Calculated properties

| Crystal | Symmetry | Method | Result |
|---|---|---|---|
| Ag<sub>3</sub>Zr<sub>2</sub>F<sub>14</sub> | C2/m | r2SCAN+DMFT at 600 K, paramagnetic | largest DMFT instantaneous on-site magnetic moment (z component) 0.96 Bohr magnetons; maximum persistent local magnetic moment along one axis in the paramagnetic state (DMFT) 0.91 Bohr magnetons; DMFT band gap in the paramagnetic phase 3.8 eV |
| ScVO<sub>3</sub> | Ibca | r2SCAN+U | bulk elastic modulus 195 GPa |